Calculated properties

(10-10) MnAl6Si2 surface (P-62m, No. 189), 11.8 Å film by hybrid DFT (HSE06) (remark: doubtful) => DOS near EF (about ±0.2 eV) 0.234 states/eV per atom